First-principles data

[AM05] Nb2SrO6 (C2/m) (remark: doubtful): directional harmonic mean hole mass ⟨1/mh*⟩⁻¹ = 1.224 m0